Computed values

Task: estimate the r2SCAN meta-GGA result for Ti-site Hf (HfTi) (site 2 of 3) in Ti5MoCo4 (P4/mmm, No. 123) (1 out of 20).
Answer: density of states within about 0.4 eV of the Fermi level 1.008 states/eV per atom

Q: What does PET-OMat-S+D3(BJ) (machine-learned potential) give for Ti2Au2AlTl (P-4m2, No. 115)?
A: The shear modulus (Hill average) is 47.46 GPa, the Young's modulus (Hill average) is 125.3 GPa, the energy of mixing from TiAuAl and TiAuTl in the F-43m structure is -4.557 meV/atom, the Poisson's ratio (Hill average) is 0.321, the longitudinal speed of sound in a polycrystal is 4.201 km/s and the transverse speed of sound in a polycrystal is 2.159 km/s.

Task: estimate the DFT (PBEsol) result for O-site Cl (ClO) in CaLa2CrO6 (R-3, No. 148) (1 out of 18).
Answer: density of states within about 0.4 eV of the Fermi level 0.329 states/eV per atom, spin polarisation near the Fermi level 100 %, net spin moment of the cell 7 μB and largest spin moment on one atom 2.042 μB

Task: estimate the DFT (PBEsol) result for CrAg3Se4 (P-43m, No. 215).
Answer: density of states within about 0.4 eV of the Fermi level 0.462 states/eV per atom, spin polarisation near the Fermi level 55.74 %, shear modulus (Hill average) 7.18 GPa, Young's modulus (Hill average) 19.61 GPa, elastic constant C11 39.86 GPa and elastic constant C12 16.39 GPa

Task: estimate the DFT (PBEsol) result for Te-site B (BTe) in Zr5Te4 (I4/m, No. 87) (1 out of 12).
Answer: substitution energy 2.92 eV

Q: What does DFT (PBEsol) give for PdTl2 (I4/mcm, No. 140)?
A: The density of states within about 0.4 eV of the Fermi level is 0.415 states/eV per atom.

Q: What does HSE06 hybrid DFT give for the (001) surface of VAlO3 (P2_1/m, No. 11) (thickness t = 14.0 Å) (remark: not the ground state)?
A: The mean distance to the nearest neighbour is 1.835 Å, the distance between the film's outermost nuclei is 12.97 Å and the shortest distance between two atoms is 1.704 Å.

Task: estimate the DFT (PBEsol) result for Ca2CuGe2 (C2/m, No. 12).
Answer: lowest optical phonon at the zone centre (negative if imaginary) 82.44 cm⁻¹